Simulation summary

Ni5CuP (P4/mmm) / HSE06 (remark: doubtful: it includes the strain energy of another functional's geometry) / formation energy -0.16 eV atom⁻¹